Simulation summary

Calculations on PbGa₂O₄ (space group Cc, No. 9) with GLLB-SC (remark: doubtful) yield a conduction-band effective mass of 0.92 m_e.